## Au3 Ba3 Zn1 (C2/m, #12)
DFT-r2SCAN results
compression modulus: 34 GPa

## Ga1 In1 O5 Sn1 (P2/m, #10)
DFT-HSE06 results
theoretical lowest direct bandgap: 3.26 eV
theoretical energy gap including spin-orbit interaction: 3.26 eV

## Cu1 S4 Ta2 (P3m1, #156)
DFT-r2SCAN results
magnetization M: 0.00 μB/atom

## (001)-oriented Nd1 Rb1 Te4 surface (P4/nbm, #125)
r²SCAN+rVV10 results
remark: 4f levels left out
electron affinity at the semilocal level: 1.08 eV
ionisation energy I at the semilocal level: 1.50 eV